Simulation summary

substrate-free Hf0.5Zr0.5O2 film with a thickness of 6 cation layers, cut parallel to the (100) plane of the polar Pca21 crystal, polarization along c, Hf and Zr in alternating planes, 1×2 cell, clean surfaces, 2 Ga substituting for Hf and 1 O vacancy per 51 Å² cell, dopants in the central layers
functional: LDA on r²SCAN+rVV10 geometries
remark: not checked against measurements; the doped film is only metastable
solution energy (taking up β-Ga2O3 and giving off monoclinic HfO2): 1.027 eV per Ga